First-principles data

Calculations on monoclinic Y-Ag-Ga compound Y3AgGa3 in #12 with DFT (r2SCAN) yield an ε″ (interband, 3 eV) of 8.4 and an ε″ (interband, 5 eV) of 9.7.